Calculated properties

We ran RPBE//r2SCAN+rVV10 on the Pd(111) surface carrying 3.8 adsorbed fluorine atoms per nm², with no termination before adsorption (simulation cell with a 0.79 nm² cross-section parallel to the surface) (remark: its electronic state is in doubt; r2SCAN+rVV10 missed its lab check on level shifts; r2SCAN+rVV10's magnetism here may be an artefact) and found that its work function Φ is 5.90 eV and its work-function difference, modified minus unmodified surface is 0.88 eV.
We ran r²SCAN on an extra La atom in amorphous TiB2 (relaxed from the largest voids, mean over sites) (remark: a learned potential made the glass) and found that its Q_B(La) at the TS of the lowest-E_a hop is 1.09 e, its QTAIM atomic volume of La at the saddle point of the hop with the smallest migration barrier is 19.0 Å^3, its atomic magnetic moment of La at the saddle of the minimum-barrier hop is 0 μB and its nearest-neighbor distance of La at the saddle point of the lowest-barrier hop is 2.46 Å.
We ran rev-vdW-DF2 on the band of the umbrella of CH3 bonded to C (mixed with the antisymmetric deformation of CH3 bonded to C; the lower in wavenumber of 2 such; one mode per cell) at the reacting site before the step Et* + H* → C2H6 (earlier: C2H6 dissociates at a bond to H) on pristine Mo(110) slab (cell covering 1.1 square nanometres) (remark: such values missed their lab check in r2SCAN+rVV10) and found that its ω_harm is 1380 cm⁻¹.
We ran r²SCAN on an Al atom dissolved interstitially in amorphous As2Se3 (charge q = +1, average of all cells) (remark: a learned potential made the glass) and found that its Bader atomic charge of Al at the TS of the hop is 2.17 e, its total spin moment at the transition state (TS) of the hop is 0.0 μB, its Al nearest-neighbor distance at the top of the migration barrier is 2.38 Å and its strain energy of the amorphous host at the migration saddle point is 3.48 eV.